* Ba2CdOsO6 [Fm-3m]: DFT-PBEsol V/N 14.2 Å³ per atom
* V2RhNi [P4/mmm]: DFT-PBEsol C13 195.5 GPa, C33 338.6 GPa, C44 135.4 GPa, ν (Hill average) 0.338, polycrystalline longitudinal elastic wave velocity vl 6.333 km/s, speed of sound (shear waves, polycrystal) 3.135 km/s